Compound	System	Method	Remark	Result
1,5-cyclooctadiene adsorbed on hydroxylated α-Al2O3(0001), with 15.3 bridging OH per nm²	coverage 0.73 per nm², intact	ωB97M-V//r2SCAN+rVV10	not checked against measurements	adsorption energy (negative if bound) -0.77 eV
N2/(2×2)-O/Ir(111) with a quarter monolayer of fcc-site O	coverage 0.98 per nm², intact	vdW-DF2	not checked against measurements	adsorption energy (negative if bound) -0.35 eV
iPrOH adsorbed on hydroxylated anatase TiO2(001), with 4.7 terminal OH per nm²	coverage 0.78 per nm², intact	r2SCAN+rVV10	not checked against measurements; the real surface's reconstruction is left out	adsorption energy (negative if bound) -0.94 eV
adsorbed F atom on F-precovered Mo(321), precoverage 7.2 × 10¹⁴ cm⁻²	1.11 nm² cell	r2SCAN+rVV10//rev-vdW-DF2	the same calculation in rev-vdW-DF2 missed its lab check on clean surfaces	adsorption energy (negative if bound) -5.17 eV; change in adsorption energy from the clean surface (positive if weaker) 0.64 eV
NEt3 adsorbed on hydroxylated monoclinic HfO2(-111), with 2.3 terminal OH and 2.3 bridging OH per nm²	coverage 0.76 per nm², intact	HSE06-D3//r2SCAN+rVV10	not checked against measurements	adsorption energy (negative if bound) -1.17 eV
HNMe2 adsorbed on hydroxylated wurtzite ZnO(10-10), with 3.0 terminal OH, 3.0 bridging OH and 3.0 H2O per nm²	coverage 0.75 per nm², intact	r2SCAN+rVV10	not checked against measurements	adsorption energy (negative if bound) -0.79 eV
Sn(tBu)(NMe2)3 adsorbed on α-cristobalite SiO2(101) with 4.9 single silanols per nm²	coverage 0.61 per nm², intact	HSE06-D3//r2SCAN+rVV10	the same calculation in r2SCAN+rVV10 missed its lab check	adsorption energy (negative if bound) -1.32 eV
Zr(NEtMe)4 adsorbed on Si0.5Ge0.5(100)-(2×1), with one Cl on each dimer atom	coverage 0.41 per nm², intact	HSE06-D3//r2SCAN+rVV10	not checked against measurements; the gap nearly closes, so it's sensitive to the cell and method; one random arrangement of the alloy	adsorption energy (negative if bound) -0.74 eV
GeH4 on O-terminated TiN(111), with 1 ML O in the next-layer N sites and 1/3 of the O atoms capped by H	coverage 1.08 per nm², intact	vdW-DF2	not checked against measurements; an idealized termination	adsorption energy (negative if bound) -0.31 eV
N2O on Si(111) whose top Si atoms each carry one H	coverage 0.87 per nm², intact	RPBE-D3//r2SCAN+rVV10	not checked against measurements; at best metastable, as a reacted form is lower in r2SCAN+rVV10	adsorption energy (negative if bound) -0.13 eV
SiCl4 adsorbed on bare CoSi2(111), ending in a Si-Co-Si trilayer	coverage 0.91 per nm², intact	vdW-DF2	not checked against measurements; at best metastable, as a reacted form is lower in r2SCAN+rVV10	adsorption energy (negative if bound) -0.38 eV
NF3 on a clean germanium (100) surface, p(2×2) reconstruction with asymmetric (buckled) dimers	coverage 0.78 per nm², intact	ωB97M-V//r2SCAN+rVV10	the same calculation in r2SCAN+rVV10 missed its lab check; at best metastable, as a reacted form is lower in r2SCAN+rVV10	adsorption energy (negative if bound) -0.31 eV
cyclo[CH2CH2CH2CH2CH2] adsorbed on Ru(0001)	-	rev-vdW-DF2	this method missed its lab check	adsorption energy (negative if bound) -0.62 eV; formation energy (against CH4(g) and H2(g)) 2.83 eV
SiMe3(NMe2) adsorbed on 4H-SiC(0001), with one H on each top Si atom	coverage 1.02 per nm², intact	ωB97M-V//r2SCAN+rVV10	not checked against measurements	adsorption energy (negative if bound) -0.53 eV
AlMe2(OiPr) adsorbed on β-Si3N4(0001) with 6.0 OH and 6.0 NH per nm²	coverage 0.67 per nm², intact	RPBE-D3//r2SCAN+rVV10	not checked against measurements; counts from the monomer, though the vapour can be largely dimers; the surface is metastable, as it has a lower form	adsorption energy (negative if bound) -1.42 eV
aniline adsorbed on bare In0.5Ga0.5As(110)	coverage 0.69 per nm², intact	ωB97M-V//r2SCAN+rVV10	the same calculation in r2SCAN+rVV10 missed its lab check; the alloy is an ordered stand-in	adsorption energy (negative if bound) -1.46 eV
clean GaP(110) with adsorbed HCl	coverage 0.80 per nm², intact	ωB97M-V//r2SCAN+rVV10	the same calculation in r2SCAN+rVV10 missed its lab check; at best metastable, as a reacted form is lower in r2SCAN+rVV10	adsorption energy (negative if bound) -0.37 eV
PhSH adsorbed on bare monoclinic WO3(001)	coverage 0.92 per nm², intact	RPBE-D3//r2SCAN+rVV10	not checked against measurements	adsorption energy (negative if bound) -0.90 eV
cyclo[CH(SiH3)CHCHCHCH] adsorbed on Sc/Si-terminated ScSi(010) (axes c < a < b)	-	rev-vdW-DF2	this method missed its lab check; the program warned about an electronic state	adsorption energy (negative if bound) -2.17 eV; formation energy (against SiH4(g), CH4(g) and H2(g)) 3.82 eV
SiH3N(CH3)2/W(110) adsorption system	-	rev-vdW-DF2	this method missed its lab check	adsorption energy (negative if bound) -3.28 eV; formation energy (against CH4(g), NH3(g), SiH4(g) and H2(g)) -1.66 eV
ZrCl4 on clean Cu(111)	coverage 1.14 per nm², intact	rev-vdW-DF2	the same calculation in r2SCAN+rVV10 missed its lab check	adsorption energy (negative if bound) -0.91 eV
atomic F adsorbed on fluorinated monoclinic ZrO2(001), with 7.5 bridging F per nm²	coverage 0.93 per nm²	r2SCAN+rVV10	not checked against measurements	adsorption energy (negative if bound) -2.18 eV; adsorption energy (against half a free F2 molecule) -1.32 eV
HCl on the (111) face of fluorinated bixbyite In2O3 with 3.4 bridging F/nm²	coverage 0.56 per nm², intact	RPA+rSE@PBEsol//r2SCAN+rVV10	not checked against measurements; at best metastable, as a reacted form is lower in r2SCAN+rVV10	adsorption energy (negative if bound) -0.21 eV
CpH adsorbed on Si-terminated Mo3Si(110)	-	RPBE//rev-vdW-DF2	the same calculation in rev-vdW-DF2 missed its lab check	adsorption energy (negative if bound) -0.08 eV; formation energy (against CH4(g) and H2(g)) 6.42 eV